Simulation summary

TaWMoP3 [Cm], C substituting for P (next to 1 Mo, 3 Ta and 2 W), 5.56% C by DFT (PBE) => N(E) within ~0.4 eV of EF 0.431 states/eV per atom
B2 AlSc [Pm3̄m] by DFT-LDA => N(E) within ~0.4 eV of EF 0.523 states/eV per atom
Hf₃S₂Se₃Te [P3m1], point defect P(S) (site 2 of 2), 1 out of 8 by PBE+D3(BJ) (remark: doubtful: the average over energy may be far from the value at the Fermi level itself, and can even change the other way) => N(E) within ~0.4 eV of EF 0.182 states/eV per atom
Al₂Ni₃Pt₃ [Pmmm], point defect Fe(Al) (next to 8 Ni and 4 Pt), 25% Fe-doped, under +2.4% (001) epitaxial strain by DFT (PBEsol) => N(E) within ~0.4 eV of EF 0.756 states/eV per atom, spin polarization ratio near the Fermi energy -30.00 %, net magnetic moment of the simulation cell (spin only) 6.857 μ_B, largest atomic spin magnetic moment 3.134 μ_B
Pt₃S₂Se₄ [P3m1] by DFT-LDA => N(E) within ~0.4 eV of EF 0.219 states/eV per atom
Al₂CuNi [P4/mmm], point defect Ag(Cu), 25% Ag substitution by DFT-LDA => N(E) within ~0.4 eV of EF 0.245 states/eV per atom
GeSi₄C [P3m1] by r2SCAN meta-GGA => N(E) within ~0.4 eV of EF 0.050 states/eV per atom
Ni₄La₂SiGe₃ [Amm2] by DFT (PBE) (remark: doubtful) => N(E) within ~0.4 eV of EF 0.750 states/eV per atom
YbC₆ [P6₃/mmc], point defect Nᵢ×, 56-site supercell by RPBE => N(E) within ~0.4 eV of EF 0.191 states/eV per atom
LaIrGe3 [I4mm], Sb substituting for Ge (5-fold site), 1 in 15 by DFT (PBE) => N(E) within ~0.4 eV of EF 0.340 states/eV per atom
Pb2Si3CGe4 [Cm] by optB88-vdW => N(E) within ~0.4 eV of EF 0.310 states/eV per atom
SrHfCu2Sb4 [P4mm] by DFT (PBE) => N(E) within ~0.4 eV of EF 0.361 states/eV per atom
GaAlAsBi [R3m], Zn substituting for Ga, 1 in 7 by DFT-LDA => N(E) within ~0.4 eV of EF 0.111 states/eV per atom
Re₃WB₈ [Cm] by DFT (PBEsol) => N(E) within ~0.4 eV of EF 0.255 states/eV per atom
CoPt2NiSi4 [Pm] by DFT (PBE) => N(E) within ~0.4 eV of EF 0.288 states/eV per atom
La₅Sb₃ [P6₃/mcm], point defect Laᵢ×, 32-site supercell by r2SCAN+rVV10+SOC => N(E) within ~0.4 eV of EF 0.922 states/eV per atom
Sn₂Ti₂S₄TeSe₃, sheet by DFT (PBE) => N(E) within ~0.4 eV of EF 0.307 states/eV per atom, mixing energy relative to isostructural TiSnS₂Se₂ and TiSnS₂Te₂ sheets 3.986 meV/atom
TiVO4 [Cmmm], neutral O vacancy (next to 1 Ti and 2 V), 24-atom cell by DFT (PBE) => N(E) within ~0.4 eV of EF 0.416 states/eV per atom, spin polarization ratio near the Fermi energy 80.17 %, net magnetic moment of the simulation cell (spin only) 5.999 μ_B, largest atomic spin magnetic moment 1.346 μ_B
Ge₃C [P3m1] by DFT (PBE) => N(E) within ~0.4 eV of EF 0.158 states/eV per atom
Ti₃LiSe₆ [P3̄m1], point defect V(Se)× (site 1 of 3), 30-site supercell by r2SCAN+rVV10 => N(E) within ~0.4 eV of EF 0.501 states/eV per atom
Ru₂NbTi [Fm3̄m] by WC (remark: doubtful) => N(E) within ~0.4 eV of EF 0.844 states/eV per atom
HfTaTe4 [P2/m] by DFT-LDA => N(E) within ~0.4 eV of EF 0.501 states/eV per atom
Al₁₂Mo₂NbTa [Pmmm] by r2SCAN meta-GGA => N(E) within ~0.4 eV of EF 0.371 states/eV per atom
A15 PbNb₃ by DFT (PBEsol) (remark: doubtful) => N(E) within ~0.4 eV of EF 1.045 states/eV per atom
CoFe₅ [P3̄m1], point defect Cu(Fe) (site 3 of 3), biaxial ε∥ = -0.8% in (0001) ({111} in cubic indices), 20% Cu by DFT (PBEsol) => N(E) within ~0.4 eV of EF 1.231 states/eV per atom, spin polarization ratio near the Fermi energy -9.94 %, net magnetic moment of the simulation cell (spin only) 10.27 μ_B, largest atomic spin magnetic moment 2.225 μ_B
Ti3VSi2C2 [P3m1], neutral Ti vacancy (site 2 of 3), 32-atom cell by r2SCAN+D3(BJ)-ATM => N(E) within ~0.4 eV of EF 0.443 states/eV per atom
SbNbS₄ [P6̄m2] by SCAN => N(E) within ~0.4 eV of EF 0.559 states/eV per atom
RhRu₃ [P6̄m2] by DFT-LDA => N(E) within ~0.4 eV of EF 0.894 states/eV per atom
Au3Cu [Pm-3m], Pt substituting for Cu, 1 in 8 by LAK => N(E) within ~0.4 eV of EF 0.284 states/eV per atom
ThRhAl [P31m] by r2SCAN+SOC => N(E) within ~0.4 eV of EF 0.603 states/eV per atom
Nb2WVO8 [P2/m] by DFT-LDA (remark: doubtful: the cell's symmetry or starting geometry may have kept it from a lower structure) => N(E) within ~0.4 eV of EF 0.508 states/eV per atom, spin polarization ratio near the Fermi energy 21.89 %, largest atomic spin magnetic moment 0.976 μ_B
C15 Cr₂Nb, point defect W(Cr), 1 out of 16 by DFT (PBEsol) (remark: doubtful) => N(E) within ~0.4 eV of EF 1.014 states/eV per atom